Simulation summary

rev-vdW-DF2 gives the band of the C-H stretch of CH3 bonded to N (the 2nd highest in wavenumber of 3 such; one mode per cell) at the reacting site after the step Hf(NEtMe)4 → Hf(NEtMe)3* + NEtMe* on clean β-Si3N4(0001) surface (in-plane cell area of 1.5 nm²) (remark: such values missed their lab check in r2SCAN+rVV10; the product may have lower forms) a harmonic vibrational frequency of 2872 cm-1.
r2SCAN gives a platinum–fluorine defect pair (Pt_Si–F_i) in diamond cubic silicon (space group No. 227) (charge +1, Cs but nearly C3v symmetry, local vibrational mode: the only one found about its light atoms, mainly a stretch of Si-F) (remark: further local modes may be missing) a harmonic frequency of 792 cm-1, a vibrational wavenumber in the harmonic approximation using a cell with 64 sites and a single k point of 810 cm-1 and a harmonic wavenumber for ²⁸Si → ³⁰Si substitution at a site 1.63 Å from the F atom of the defect of 782 cm-1.
rev-vdW-DF2 gives the band of the Si-O stretch of OH bonded to Si (mixed with the motion of the slab's own bonds; one mode per cell) at the reacting site before the step O-H* + SiMe3(OEt) → O-SiMe3* + EtOH on a-SiO2 surface at a coverage of 4.1 OH/nm² (in-plane cell area of 1.5 nm²) (remark: such values missed their lab check in r2SCAN+rVV10; one small patch, and a learned potential made the glass; less sure, as it couples to atoms that were held) a harmonic vibrational frequency of 897 cm-1.
r2SCAN+rVV10 gives the band of the torsion of OH bonded to Ga (mixed with the Ga-O stretch of OH bonded to Ga; torsion of OH2 bonded to Ga; the highest in wavenumber of 4 such; one mode per cell) on GaN(0001), with OH on three in four of the top Ga atoms and H2O on the rest (1.0 nm² cell) (remark: the slab has an unscreened polarization field) a harmonic vibrational frequency of 641 cm-1.
PBEsol gives Ga on Ge's site next to P on Ge's site in diamond-cubic Ge (space group Fd-3m) (at the measured lattice, charge 0, C3v symmetry, local vibrational mode: the highest of 2, 2-fold degenerate) a vibrational wavenumber in the harmonic approximation using a cell with 64 sites and a single k point of 334 cm-1.
r2SCAN+rVV10 gives the band of the skeletal bend at Hf bonded to six O (mixed with the skeletal bend at Mo bonded to five C and O; skeletal bend at Hf bonded to seven O; one mode per cell) at the reacting site after the step Mo(CO)6 → Mo(CO)5* + CO on hydroxylated monoclinic HfO2(-111), with 2.3 terminal OH and 2.3 bridging OH per nm² (1.3 nm² cell) (remark: such values missed their lab check in r2SCAN+rVV10; the product may have lower forms; less sure, as it couples to atoms that were held) a harmonic vibrational frequency of 414 cm-1 and a harmonic frequency ω of the deuterated analog (D for H) of 403 cm-1.